Simulation summary

crystal	space group	theory	ΔHf [eV/atom]
Ag2MgAlS4	I-4	r²SCAN	-0.8